First-principles data

Within CCSD(T)//ωB97X-D3(BJ), the gas-phase dissociative ionization e⁻ + Zr(vinyl)Cl3 → Zr(vinyl)Cl2⁺ + Cl + 2 e⁻ (remark: not checked against measurements) is found to have a thermochemical threshold energy at 0 K of 11.96 eV.
Within ωB97X-D3(BJ), the transition state of the gas-phase protolysis Ir(acac)(CO)2 + CH3OH → Ir(CH3O)(CO)2 + Hacac (singlet path; Hacac: acetylacetone (enol), acac: acetylacetonate) is found to have a Ir-O distance (breaking bond) of 2.08 Å, a Ir-O Mayer bond order (breaking bond) of 0.33, a H-O distance (breaking bond) of 2.21 Å, a H-O Mayer bond order (breaking bond) of 0.08, a Ir-O distance (forming bond) of 1.98 Å and a Ir-O Mayer bond order (forming bond) of 0.63.
the aqueous cleavage of the Si-N bond of Si(NH2)3-NHBH2 (a cluster model of SiBN) by acid hydrolysis with H3O⁺ (3 further explicit waters, etchant at 1 mol/L, associative path) was studied in r2SCAN-D4/SMD//B3LYP-D4 (remark: this method missed its lab check), where its Gibbs energy of the third intermediate relative to the separated reactants (adduct, 25 °C) equals -108.7 kJ/mol, its Gibbs energy of the fourth transition state relative to the separated reactants (Si-N breaks and 3 H transfers, 25 °C) equals -1.2 kJ/mol and its Gibbs energy of the product complex relative to the separated reactants (25 °C) equals -129.5 kJ/mol.
gaseous SO2 (name: sulfur dioxide) was studied in ωB97X-D3(BJ), where its Hirshfeld charge on the S atom equals 0.49 e and its Hirshfeld charge on each O atom equals -0.24 e.
Within optB88-vdW//rev-vdW-DF2, CH3C(C)OH adsorbed on Cu(111) (remark: the same calculation in rev-vdW-DF2 missed its lab check) is found to have a formation energy (against CH4(g), H2O(g) and H2(g)) of 3.83 eV.
The reaction P-O + HF → P-F + H-O of one molecule with one P-O bond in BPSG with an atomic ratio B:P:Si = 3:2:14 (modeled as Si28B6P4O75) (at one 1.57 Å bond picked for a low transition state and for a low product, with the attacked P bonded to 4 O, and the leaving O to 1 P and 1 Si at an angle of 151° to the bond) was studied in r2SCAN+rVV10 (remark: not checked against measurements; the glass is a bond-switching model), where its energy of the molecule beside the bond before it reacts (relative to the free gas and the empty glass) equals -0.70 eV.
Within rev-vdW-DF2, a single V adatom on a MoS2 monolayer (remark: the same calculation in r2SCAN+rVV10 missed its lab check on metal adatoms) is found to have an adsorption energy from the free atom (negative if bound) of -2.642 eV.
Within B2GP-PLYP-D3(BJ)//ωB97X-D3(BJ), AgCl⁻ formation from gaseous AgCl(N2) by electron-induced dipolar dissociation with loss of N2⁺ (remark: not checked against measurements) is found to have a thermochemical threshold energy at 0 K of 14.61 eV.
Within PBEsol, ZrB2 (space group P6/mmm) (AlB2-type structure, in shear on (11-20) along [0001], other stresses relaxed) (remark: the same calculation in r2SCAN missed its lab check; in r2SCAN an instability sets in before the peak) is found to have an ideal shear strength (first peak of the true stress) of 51.2 GPa.
Within r2SCAN, sodium on the magnesium site next to boron on the magnesium site in cubic MgO (space group Fm-3m) (charge 0, Cs symmetry, atom: the defect's B, with 3 O, 1 Na and 2 Mg as neighbours) is found to have a single-atom (Einstein) wavenumber (stiffest axis, with all other atoms held) of 1047 cm-1, a single-atom (Einstein) wavenumber (middle axis, with all other atoms held) of 957 cm-1 and a single-atom (Einstein) wavenumber (softest axis, with all other atoms held) of 652 cm-1.
an isolated neutral Li–Cu atom pair (lowest-energy state found, with respect to the isolated atoms) was studied in scalar-relativistic MP2 (remark: not checked against measurements), where its interaction energy (0.7 Å apart) equals 64.42 eV, its interaction energy (0.8 Å apart) equals 37.80 eV, its interaction energy (0.9 Å apart) equals 22.65 eV, its interaction energy (1 Å apart) equals 13.90 eV, its interaction energy (1.1 Å apart) equals 8.667 eV and its interaction energy (1.2 Å apart) equals 5.388 eV.
Within B2GP-PLYP-D3(BJ)//ωB97X-D3(BJ), cleavage of the Fe(CO)–Cl bond in gas-phase FeCl(CO) (remark: not checked against measurements; spin-contaminated; a ground state's spin is unsure) is found to have a bond dissociation energy at 0 K of 4.40 eV.
a 180° ferroelectric domain wall lying in the (10-10) plane of wurtzite Al0.796B0.204N (IDB*-type inversion domain wall (zigzag), one random occupation of a 216-site cell) was studied in r2SCAN+rVV10 (remark: not checked against measurements), where its wall energy equals 247 mJ/m².
a (001)-stacked superlattice of perovskite-structured SrTiO3 and BaTiO3 (1 and 3 cation planes in turn, stress-free, space group Cm, pseudocubic axes a ≤ b) was studied in PBEsol on r2SCAN+rVV10 geometries (remark: this method missed its lab check), where its optical permittivity along a equals 6.03, its optical permittivity along b equals 6.03 and its optical permittivity along c equals 5.99.
An In atom (neighbours O at 2.07, 2.12, 2.18 and 2.19 Å; H at 1.78 Å; nearest metal Zn at 3.20 Å; 1.78 Å from the defect) at interstitial H (charge -1; as H on metal; nearest metals In at 1.8 Å, Zn at 1.8 Å, Ga at 2.8 Å, In at 2.9 Å and Zn at 3.0 Å) in In-Ga-Zn oxide (amorphous, 4:2:3 metal atomic ratio) was studied in LAK ΔSCF on r2SCAN geometries (remark: not checked against measurements; a learned potential made the glass; usually not the lowest form at this charge; without the cell's charged background, about 0.2 eV higher per unit of positive charge), where its core-level In 3d binding-energy shift (relative to its element's mean in the defect-free film) equals -0.09 eV.
Within r2SCAN, aluminum- and gallium-doped Pca2_1 ZrO2 with the two dopants on 6.25% and 6.25% of the cation sites respectively and 3.12% of the O sites vacant for charge compensation (zero stress, single Zr28Al2Ga2O62 SQS, homogeneous polarization switching via Pbcm, O ions crossing the cation planes) (remark: the same calculation in r2SCAN+rVV10 missed its lab check; the polar phase is strongly distorted; includes an atom's hop to another site; real films switch at far lower fields) is found to have an intrinsic coercive field from the path's steepest slope (forward) of 22.4 MV/cm and an intrinsic coercive field from the path's steepest slope (backward) of 12.9 MV/cm.
An O atom (neighbours Zn at 1.97 Å (which has 4 O), In at 2.04 Å (5 O), In at 2.05 Å (3 O); 5.2 Å from the defect) at an O vacancy holding one H (charge 0; as H on metal; the missing O was bonded to 2 Ga and 2 Zn; nearest metals Ga at 1.7 Å, Zn at 2.5 Å, Ga at 2.9 Å, In at 3.3 Å and Zn at 3.5 Å) in underdense amorphous InGaZnO4 of density 5.24 g/cm³ was studied in r2SCAN (remark: not checked against measurements; a learned potential made the glass; this form is never the stable one in HSE06), where its isotropic ¹⁷O hyperfine coupling equals -68.0 MHz, its principal ¹⁷O hyperfine value (smallest in size) equals -54.1 MHz, its principal ¹⁷O hyperfine value (middle in size) equals -54.4 MHz and its principal ¹⁷O hyperfine value (largest in size) equals -95.5 MHz.
The reaction Mo(CO)6 → Mo(CO)5* + CO at a full inhibitor layer of bis(dimethylamino)dimethylsilane (bound by SiMe2(NMe2)2 + H* → SiC4H12N* + C2H7N; 2.1 per nm²) on a-SiO2 (4.1 OH/nm²) (at a gas pressure of 10 Pa, in a 1.45 nm² simulation cell) was studied in transition-state theory on ωB97M-V//r2SCAN+rVV10 (remark: not checked against measurements; one patch of a glass that a learned potential made; the slab has a lower form; with estimated vibrations), where its Arrhenius activation energy of the reaction from the adsorbed state (250 °C) equals 1.42 eV, its log10 of the rate constant of the reaction from the adsorbed state in s⁻¹ (250 °C) equals -1.1, its log10 of the reverse rate constant in s⁻¹ (250 °C) equals 9.1 and its log10 of the reaction probability per collision (250 °C) equals -12.8.
the reaction Mo((CH3)3CN)(N(CH3)2)2* → Mo(N(CH3)2)2* + (CH3)3CN* on Mo(111) was studied in optB88-vdW//rev-vdW-DF2 (remark: the same calculation in rev-vdW-DF2 missed its lab check), where its activation barrier from the adsorbed reactant equals 0.34 eV.
Within r2SCAN, Ru_i in amorphous Zr2Al2O7 (q = +2, average of the lowest-energy sites of the cells) (remark: this method missed its lab check; a learned potential made the glass) is found to have a distance from Ru to its nearest atom of 2.04 Å.
Within optB88-vdW//rev-vdW-DF2, the surface reaction CH3C(C)CC(CH)CH2(ads) + O(ads) → CH2C(C)CC(CH)CH2(ads) + OH(ads) on Ru(10-15) (remark: not checked against measurements) is found to have a reaction energy (each species adsorbed separately) of -0.04 eV.
Within PBE0-D3(BJ)//ωB97X-D3(BJ), gaseous Ni(acac)2 (name: bis(acetylacetonato)nickel) (remark: not checked against measurements; the double hybrid and the other functionals disagree; a ground state's spin is unsure) is found to have a vertical electron affinity of 0.50 eV and an adiabatic electron affinity of 0.91 eV.
The reaction BuPO3H2 → O2P(OH)Bu* + H* (by O-H scission; BuPO3H2 = butylphosphonic acid) on model native oxide of Cu: Cu2O(100), bridging OH coverage 5.6 per nm² (1.43 nm² supercell) was studied in optB88-vdW//r2SCAN+rVV10 (remark: r2SCAN+rVV10 missed its lab check on barriers; a lower path may exist), where its activation barrier (from the adsorbed state) equals 0.60 eV and its transition-state energy (relative to the separated reactants) equals -0.98 eV.
polar orthorhombic (Pca21) ZrO2 with Ti on 9.38% of the cation sites (stress-free, one quasi-random Zr29Ti3O64 cell, uniform polarization reversal with the polar and spacer layers swapping roles) was studied in r2SCAN (remark: the same calculation in r2SCAN+rVV10 missed its lab check; another path to the same state is lower; real films switch at far lower fields), where its intrinsic coercive field from the path's steepest slope (forward) equals 8.9 MV/cm and its intrinsic coercive field from the path's steepest slope (backward) equals 9.0 MV/cm.
a short-circuited Pd(111)/HfO2(001)/Pd(111) capacitor with a polar Pca2_1 film (film: 8 cation layers, single domain, electrodes: FCC Pd strained to film, interfaces: abrupt, polarization reference: cubic fluorite) was studied in PBEsol on r2SCAN+rVV10 geometries (remark: the same calculation in HSE06 missed its lab check; the electrode is strained by up to 5.3%; an electrode reconstructed), where its electron barrier (interface that the polarization points away from) equals 2.49 eV, its electron barrier (interface that the polarization points toward) equals 2.87 eV, its hole barrier (interface that the polarization points away from) equals 1.93 eV and its hole barrier (interface that the polarization points toward) equals 1.55 eV.
Within r2SCAN+rVV10, one CO molecule in a-SiN:H with 20 at.% H (Si44N62H26 model) (most stable site in a single supercell, center 2.26 Å from the nearest unperturbed host atom, shortest guest–host distance d(C–H) = 2.28 Å) (remark: not checked against measurements; the glass is a bond-switching model; for the intact gas, which may also react with the glass) is found to have a solution energy (from the free gas, negative if bound) of -0.04 eV and a zero-point correction to the solution energy of 0.05 eV.
Within ωB97X-D3(BJ), gaseous SnF4(OH2)⁺ (doublet, in loosely held pieces, cation of: aquatetrafluorotin) (remark: DFT may falsely share the charge between the ion's pieces) is found to have a shortest Sn-F distance of 1.858 Å and a Sn-O distance of 4.204 Å.
Within scalar-relativistic r2SCAN, an isolated neutral Si–Cs atom pair (lowest-energy state found, μ > 0 for Cs(δ+) polarity) is found to have a dipole moment (1.2 Å apart) of 3.59 D, a dipole moment (1.3 Å apart) of 3.77 D, a dipole moment (1.4 Å apart) of 4.12 D, a dipole moment (1.5 Å apart) of 4.52 D, a dipole moment (1.6 Å apart) of 4.91 D and a dipole moment (1.8 Å apart) of 5.54 D.
an isolated neutral Ar–Ag atom pair (lab energies for Ar on stationary Ag, classical scattering off the repulsive wall of the lowest electronic state found) was studied in scalar-relativistic r2SCAN (remark: not checked against measurements), where its nuclear stopping cross section (at 137 eV) equals 218 eV Å², its nuclear stopping cross section (at 411 eV) equals 397 eV Å², its nuclear stopping cross section (at 1370 eV) equals 715 eV Å² and its nuclear stopping cross section (at 4111 eV) equals 1050 eV Å².
rupture of the Si–O linkage of Si(OH)F2-OSiH3 (a molecular model of SiO2) on attack by HF together with CH3COOH in water (associative route in 1 M pre-associated etchant with 3 extra explicit solvent waters) was studied in ωB97M-V/SMD//B3LYP-D4 (remark: this method missed its lab check; the change with temperature is unreliable), where its Gibbs energy barrier at 80 °C (largest rise from the reactants or any minimum reached first) equals 48.8 kJ/mol and its log10 of the Eyring rate per bond in s⁻¹ (80 °C, 1 mol/L of preassociated etchant) equals 5.6.
Within ωB97M-V/C-PCM//B3LYP-D4, the aqueous cleavage of the Si-P bond of SiH2(OH)-PH2 (a cluster model of phosphorus-doped silicon) by water (3 further explicit waters, in pure water, associative path) (remark: this method missed its lab check) is found to have a Gibbs energy of the reactant complex relative to the separated reactants (25 °C) of 17.5 kJ/mol, a Gibbs energy of the first transition state relative to the separated reactants (Si-O forms and 3 H transfers, 25 °C) of 97.1 kJ/mol, a Gibbs energy of the intermediate relative to the separated reactants (adduct, 25 °C) of 77.3 kJ/mol, a Gibbs energy of the second transition state relative to the separated reactants (Si-P breaks and 3 H transfers, 25 °C) of 107.5 kJ/mol and a Gibbs energy of the product complex relative to the separated reactants (25 °C) of -64.2 kJ/mol.
the reaction 2 RuCp2(g) + 3 SiHCl3(g) + 13 H2(g) → Ru2Si3(s) + 10 C2H4(g) + 9 HCl(g) was studied in ωB97M(2) with measured sublimation enthalpies and rev-vdW-DF2's formation energy of the solid (remark: the same calculation in ωB97M-V missed its lab check), where its reaction enthalpy at 298 K equals 5.18 eV.